Calculated properties

## PtPdTe3Se in P3m1
PET-OMAD-S (machine-learned potential) results
energy of formation: -0.36 eV/atom

## BeAg2GeSe4 in Ama2
r²SCAN results
energy of formation: -0.29 eV/atom

## In2O (indium suboxide) in R-3m
rev-vdW-DF2 results
remark: doubtful: it relaxed to a cell whose proportions differ from the given one's by over 8%
energy of formation: -0.77 eV/atom

## Ag8Ga in I4/mmm
PBEsol results
energy of formation: -0.02 eV/atom

## Cu2HgTiS2Se2 in Fmm2
r²SCAN results
energy of formation: -0.65 eV/atom

## LiAsO2 (lithium metaarsenite) in P4/nmm
r2SCAN+D3(BJ) results
energy of formation: -1.47 eV/atom

## HfPtAu7 in Imm2
LDA results
remark: doubtful: it includes the strain energy of another functional's geometry
energy of formation: -0.21 eV/atom

## Cs4Ca4AsPSb2 in Ama2
PBEsol results
energy of formation: -0.84 eV/atom

## ZrPd2In in Fm-3m
WC results
energy of formation: -0.74 eV/atom

## MgHf3N4 in Pm-3m
PET-OMat-S (machine-learned potential) results
energy of formation: -1.70 eV/atom

## Ag2TiS3 in Cc
PET-OMat-S (machine-learned potential) results
energy of formation: -0.65 eV/atom

## In6AlN3As4 in R3m
PBEsol results
energy of formation: 0.14 eV/atom